Calculated properties

r2SCAN meta-GGA run on KMnGa3 (Pm-3m) finished: volume = 21.2 Å³/atom